DFT results

| Crystal | System | Theory | Remark | Result |
|---|---|---|---|---|
| clean Mo(110) | reaction Ru(C6H6)(chd) → Ru(C6H6)* + chd* (Ru(C6H6)(chd) = (benzene)(1,3-cyclohexadiene)ruthenium), in-plane cell area 1.12 nm², pressure of the gas 10 Pa | transition-state theory on r²SCAN+rVV10 | this method missed its lab check on sticking probabilities; crowded by its periodic images; from a constrained structure, not a true saddle; the adsorbed molecule has a nearly broken bond; with estimated vibrations | Arrhenius activation energy of the reaction from the adsorbed state at 250 °C 0.82 eV; log10(A / s⁻¹) for the reaction from the adsorbed state at 250 °C 13.0; lg(k/s⁻¹) for the reaction starting from the adsorbed state, 250 °C 5.1; base-10 logarithm of the per-site forward rate in s⁻¹ at 250 °C, assuming no reverse reaction 4.1 |
| OH-terminated amorphous SiO2 (4.1 OH nm⁻²) | reaction [C4H9O3P]H* + Hf(MeCp)2Me(OMe) → [C4H9O3P]Hf(MeCp)2(OMe)* + CH4 (Hf(MeCp)2Me(OMe) = methoxo(methyl)bis(methylcyclopentadienyl)hafnium) at a full inhibitor layer of butylphosphonic acid (bound by BuPO3H2 + OH* → PC4H10O3* + H2O; 3.4 per nm²), less one molecule per cell,, in-plane cell area 1.45 nm², pressure of the gas 10 Pa | transition-state theory on r²SCAN+rVV10 | not checked against measurements; from a constrained structure, not a true saddle; one patch of a glass that a learned potential made; the slab has a lower form; the true top may be higher; with estimated vibrations | Arrhenius activation energy of the reaction from the adsorbed state at 250 °C 0.58 eV; log10(A / s⁻¹) for the reaction from the adsorbed state at 250 °C 11.2; lg(k/s⁻¹) for the reaction starting from the adsorbed state, 250 °C 5.6; base-10 logarithm of the reverse rate coefficient in s⁻¹ at 250 °C -6.6; log10 of the reactive sticking coefficient at 250 °C -6.0 |